We ran DFT (PBEsol) on Sc3PtGa5 (P-62m, #189) and found that its density of states N(E) averaged over approximately EF ± 0.2 eV is 0.253 states/eV per atom, its GH is 72.27 GPa, its VRH-averaged elastic modulus E is 178.2 GPa, its elastic stiffness c11 is 192.4 GPa, its elastic stiffness c12 is 60.31 GPa and its elastic stiffness c13 is 76.08 GPa.
When Hf4N (Pm-3m, #221) is calculated with HSE06 hybrid DFT, the density of states N(E) averaged over approximately EF ± 0.2 eV is 0.776 states/eV per atom.
We ran r²SCAN+SOC on HfPt8 (I4/mmm) and found that its density of states N(E) averaged over approximately EF ± 0.2 eV is 0.874 states/eV per atom.
We ran MS2 on ZrMnPt (P4/nmm) (remark: not the ground state) and found that its density of states N(E) averaged over approximately EF ± 0.2 eV is 0.775 states/eV per atom, its spin polarisation near the Fermi level is -47.60 % and its maximum site-projected spin moment is 3.996 μ_B.
We ran r2SCAN meta-GGA on Lu2SbTe (R3m, #160) and found that its density of states N(E) averaged over approximately EF ± 0.2 eV is 0.553 states/eV per atom, its average Fermi velocity is 3.817 10⁵ m/s, its direction-averaged Drude plasma frequency is 2.993 eV, its intraband plasma frequency ωp (E ∥ ab) is 3.499 eV, its ħω_p,c is 1.549 eV and its product of resistivity and electron mean free path, averaged over directions is 23.21 10⁻¹⁶ Ω m².
We ran r²SCAN-L on Y2Ru2Zn (Immm, #71) (shear strain of +3.6% between the [010] and [100] directions) and found that its density of states N(E) averaged over approximately EF ± 0.2 eV is 0.855 states/eV per atom.
We ran DFT (PBEsol) on BeCu2GeTe4 (I-42m, #121) and found that its density of states N(E) averaged over approximately EF ± 0.2 eV is 0.176 states/eV per atom, its GH is 26.03 GPa, its VRH-averaged elastic modulus E is 67.98 GPa, its elastic stiffness c11 is 81.11 GPa, its elastic stiffness c12 is 45.33 GPa and its elastic stiffness c13 is 47.51 GPa.
When ZrZnSn2 (P4/mmm, #123) is calculated with DFT (PBEsol), the density of states N(E) averaged over approximately EF ± 0.2 eV is 0.555 states/eV per atom, the average Fermi velocity is 6.600 10⁵ m/s, the GH is 19.94 GPa, the VRH-averaged elastic modulus E is 55.68 GPa, the elastic stiffness c11 is 97.67 GPa and the elastic stiffness c12 is 90.93 GPa.